Calculated properties

ZnGaInO$_{4}$ (P2/m), Ga-site vacancy (V$_{\mathrm{Ga}}$), with its cations ordered, net spin 1 μB at charge -2 and 0 μB at charge -3 by DD-r2SCAN (remark: one charge is never the lowest (negative U); the same atoms are lower as another defect; such values missed their lab check) → Franck–Condon relaxation energy in charge state -2 after a vertical transition from charge state -3 1.12 eV, Huang–Rhys factor in charge state -2, starting from the geometry of charge state -3 42, effective mode energy in charge state -2, one-dimensional -2/-3 configuration coordinate 23 meV, Franck–Condon relaxation energy in charge state -3 after a vertical transition from charge state -2 1.40 eV, Huang–Rhys factor in charge state -3, starting from the geometry of charge state -2 40, effective mode energy in charge state -3, one-dimensional -2/-3 configuration coordinate 31 meV
Co$_{2}$(CO)$_{8}$ → Co(CO)$_{4}$ + Co(CO)$_{4}$ (gas phase) by ωB97M-V//ωB97X-D3(BJ) (remark: not checked against measurements; the double hybrid and the other functionals disagree) → bond dissociation energy at 0 K 0.58 eV
lanthanum- and silicon-doped Pca2_1 Hf$_{0.5}$Zr$_{0.5}$O$_{2}$ with the two dopants on 6.25% and 3.12% of the cation sites respectively and 1.56% of the O sites vacant for charge compensation, stress-free, one quasi-random Zr15Hf14La2SiO63 cell, single domain, axis 1 the long one and 3 along the polarization as counted from fluorite by r2SCAN+rVV10 (remark: not checked against measurements) → elastic stiffness constant C$_{11}$ 335 GPa, elastic stiffness constant C$_{22}$ 352 GPa, elastic stiffness constant C$_{33}$ 347 GPa, elastic stiffness constant C$_{23}$ 127 GPa, elastic stiffness constant C$_{13}$ 116 GPa, elastic stiffness constant C$_{12}$ 132 GPa
a-InGaZnO (In:Ga:Zn = 2:1:1), O atom (bonded to 1 In, 1 Ga and 2 Zn; 2.99 Å from the defect) at an O vacancy (charge 0; the missing O was bonded to 3 In and 1 Zn; nearest metals Zn at 1.7 Å, In at 1.8 Å, In at 2.2 Å, In at 2.6 Å and Zn at 3.5 Å) by DFT-r2SCAN (remark: not checked against measurements; a learned potential made the glass; with the core hole its sign may differ) → O 1s XPS binding energy shift (initial-state approximation) referenced to the mean of all O sites in the defect-free film -0.29 eV, ΔE$_{B}$(O 1s, initial state) with respect to the same site in the defect-free cell -0.02 eV
interstitial H near the interface of SiO2 on Si(001) under 1.5% biaxial tension, 8.2 Å into the Si from interface 1, bonded to 2 Si at charge +1, bonded to 1 Si at charge -1 by DFT-HSE06 (remark: one site in one model; a metastable level; this method missed its lab check) → charge transition level above the Si VBM for 0 → +1, at the fixed geometry of the initial charge state 0.64 eV, reorganization energy in the final charge state, q = 0 → +1 0.06 eV, mass-weighted displacement ΔQ between charge states +1 and 0 1.0 amu^½ Å
a-SiO$_{2}$ (4.1 OH/nm²), Si atom (in C2H7OSi; bonded to O and 2 C, and to O of the surface) of the adsorbed product of the step O-SiMe2(NMe2)* + H2O → O-SiMe2(OH)* + HNMe2 (earlier: SiMe2(NMe2)2 binds at O-H and loses NMe2 as HNMe2), coverage 0.69 per nm² by r2SCAN on r2SCAN+rVV10 geometries (remark: one small patch, and a learned potential made the glass; the surface is metastable, as it has a lower form; the product may have lower forms) → atoms-in-molecules (AIM) charge on Si in the ground state 3.01 e, Bader atomic charge q(Si) in the core-hole final state, hole charge counted 2.54 e, Bader electron gain ΔN of the adsorbate in response to core ionization (overestimates the transferred charge) 0.21
Rh$_{7}$Mg$_{4}$P$_{6}$ (Im$\bar{3}$m), r2SCAN structure by LAK + Boltzmann transport with a constant mean free path (remark: the same calculation in r2SCAN missed its lab check) → low-field Hall coefficient R$_{0}$ at T = 295 K 10.8 ×10⁻¹⁰ m³/C
gaseous ZrCl2(OMe)2, name: dichlorodimethoxozirconium by ωB97X-D3(BJ) → Zr(center)–Cl(ligand) distance 2.366 Å, Zr(center)–O(ligand) distance 1.890 Å, θ_Cl-Zr-Cl 111 degrees, Cl–Zr–O valence angle 109 degrees, θ_O-Zr-O 110 degrees
hydroxylated monoclinic HfO$_{2}$($\bar{1}$11) surface (2.3 terminal OH/nm², 2.3 bridging OH/nm²), Cl atom (in Cl5Si2; bonded to Si; Cl-Si 2.17 Å) of reacted Si2Cl6 (split into Cl5Si2 (on Hf and O) and Cl (on Hf)), coverage 0.76 per nm² by PBEsol ΔSCF on r2SCAN+rVV10 geometries (remark: its lab check passed, but had no case like this; other products may be lower) → Cl 2p3/2 core ionization energy (relative to the vacuum level of the surface with no adsorbate, calibrated using one experimental peak) 203.37 eV
clean Ru(0001), C atom (in CH3; bonded to 3 H, and to 3 Ru of the surface; one of 2 alike) of reacted GaMe3 (split into CH3Ga (on Ru) and 2 × CH3 (on Ru)), coverage 0.99 per nm² by r2SCAN+rVV10 (remark: other products may be lower) → shortest C–H bond 1.11 Å, distance from C to its farthest bonded H neighbor 1.12 Å, interatomic distance of the C-Ru bond (adsorbate to substrate) 2.29 Å, height along the surface normal, measured from the adsorbate-free slab's topmost heavy atom 1.7 Å
tetragonal SnO, Sc at the Sn position (Sc$_{\mathrm{Sn}}$), with the pure elements as reservoirs by rev-vdW-DF2 with HSE06 band edges (remark: an unsure finite-size correction; not checked against measurements) → ΔH$_{f}$ (E$_{F}$ = E$_{VBM}$ + E$_{g}$/2) -3.14 eV, equilibrium charge state for a mid-gap Fermi level 1 e
a-InGaZnO (In:Ga:Zn = 3:1:1), O atom (neighbours In at 2.02 Å (which has 5 O), In at 2.06 Å (6 O), In at 2.09 Å (6 O)), defect-free, quenched sample 4, 1 eV broadening, energy scale calibrated to ZnO's measured peak by r2SCAN with a full core hole (remark: such values missed their lab check; a learned potential made the glass) → X-ray absorption onset E$_{onset}$ at the O K edge (0.25 Mb criterion) 531.31 eV, O K-edge XAS centroid (528–548 eV) 538.87 eV, X-ray absorption peak energy E$_{p}$ (O K edge, 1st of 3 peaks) 532.9 eV, position of the 2nd of 3 oxygen K-edge absorption peaks 540.3 eV, position of the 3rd of 3 oxygen K-edge X-ray absorption peaks 543.2 eV